Simulation summary

(211)-oriented ordered W0.75Mo0.25 surface in Fm-3m, cubic | r²SCAN | work function 4.23 eV
Co3Ni in Pm-3m, cubic | r²SCAN | density 9.14 g/cm³ | energy above competing phases 14 meV/atom | cohesive energy 4.72 eV/atom | states at Fermi level 0.73 per eV per atom
DyCuAl in P-62m, hexagonal | r²SCAN (remark: 4f moments left out) | net magnetic moment 0.00 μB per atom [measured: saturation moment per atom 2.89 μB (Fe2P type, printed per rare-earth atom)]
(0001)-oriented Mg2Mn3O8 surface in P6_3mc, hexagonal | r²SCAN+U (remark: may be polar) | surface energy 1.09 J/m²
Al4CO4 in Cmc21 | diffusion Monte Carlo on cohesion (with LDA's fixed nodes, against r²SCAN) | correction by diffusion Monte Carlo to the cohesive energy -0.05 eV per atom
TiW7 in P4/mmm, tetragonal | r²SCAN | shear modulus 134 GPa | Young's modulus 347 GPa
CdZnTe2 in P-4m2, (112) surface | r²SCAN+rVV10 | ionization potential 5.46 eV
delafossite AgInO2 | the relaxation of a second structure type (r²SCAN) | theoretical change of the functional's gap to the chalcopyrite form -0.73 eV | change of volume to the chalcopyrite form 10.4 %
(121)-oriented Cu2SiSeS2 surface in Imm2, orthorhombic | r²SCAN (remark: may be polar) | surface energy 0.47 J/m²
pyrochlore Ca2Ru2O7 | r²SCAN | shear modulus 95 GPa | Young's modulus 240 GPa
CeRuGe5 in I4/mcm, tetragonal | r²SCAN | shear modulus 70 GPa | Young's modulus 168 GPa
Zn5Se4S in I-4 | r²SCAN+rVV10 | formation energy -0.85 eV per atom
Hf3TiN in C2/m, monoclinic | PBEsol+DMFT at 600 K with a fixed double counting, paramagnetic | paramagnet's gap by DMFT 0.0 eV | mass enhancement by DMFT 1.07 | electronic heat capacity coefficient γ by DMFT, per formula unit 14.5 mJ/(mol K²) | largest instantaneous local moment along one axis by DMFT 1.57 μB | paramagnet's largest lasting local moment along one axis by DMFT 0.17 μB
Ba10Cu5O17 in Immm | r²SCAN (remark: the magnetic order is undecided) | largest atomic moment 0.08 μB | magnetisation 0.01 T | size of the spin polarisation at Fermi level 10 % | lead of parallel spins over the best other order 4 meV per magnetic atom
VRe2O9 in P4/ncc, tetragonal | r²SCAN+rVV10 | shear modulus 30 GPa | Young's modulus 70 GPa
Sr2CdAs2 in Cmc2_1, orthorhombic | GGA-PBEsol | density 5.20 g/cm³ | energy above competing phases -71 meV/atom